formula; system; theory; remark; transition level above valence band of amorphous In3GaZn2O8 (+2/+1) [eV]; transition level above valence band of amorphous In3GaZn2O8 (+2/0) [eV]
V_O near the a-Al2O3/a-In3GaZn2O8 interface; d_int = 5.2 Å (in a-Al2O3, from interface #1); TASK; "one site in one model; one charge is only metastable; the defect moves or rebonds away from this site; a lower state of another sort isn't counted; a lower structure may be missing; the same calculation in HSE06 missed its lab check"; 3.42; 3.01